Calculations on CsGaS2-mC16 with DFT (r2SCAN) yield a formation energy of -1.25 eV atom⁻¹.
Calculations on LaPr3Co8As8 in P4/mmm with DFT (r2SCAN) yield an incompressibility of 109 GPa.
Calculations on orthorhombic SrPtSn(210) in #62 with DFT (r2SCAN) yield a WF of 3.19 eV.
With hybrid DFT (HSE06), we obtain for tetragonal ordered PbZr0.25Ti0.75O3 in #107 a theoretical band gap Eg of 3.33 eV.
Calculations on SiS2 in P21/c with DFT (r2SCAN) yield a clamped-ion permittivity ε∞ computed with the r2SCAN functional of 4.36.
Calculations on triclinic Mg8Hg3GeS12(-132) in #1 with DFT (r2SCAN) yield a surface formation energy of 0.47 J m-2.
Calculations on tetragonal Fe4Co(100) in #139 with DFT (r2SCAN) yield a WF of 3.75 eV.
Calculations on orthorhombic CaTa2O6 in #62 with hybrid DFT (HSE06) yield an electronic contribution to the dielectric constant of 4.24, a lowest zone-center optical phonon frequency of 48 1/cm and a frequency of the highest optical mode at the Γ point (LO–TO splitting included) of 922 1/cm.
Calculations on monoclinic Zr2CoNi6 in #12 with DFT (r2SCAN) (remark: the magnetic order is undecided) yield a largest atom-resolved magnetic moment of 1.47 μ_B.
With DFT (r2SCAN), we obtain for trigonal Pt2HgPo3 in #164 a formation energy of -0.26 eV atom⁻¹.
Calculations on hexagonal LuAl3C3 in #194 with the study of doping limits (r²SCAN, against HSE06's band edges) yield an n-type Fermi-level pinning position below the conduction band edge of -1.04 eV, a p-type doping limit relative to the valence band maximum of -0.20 eV and a larger of the n-type and p-type doping limits of -0.20 eV.
Calculations on tetragonal AgMg2InS4 in #121 with r²SCAN+rVV10 yield an incompressibility of 61 GPa.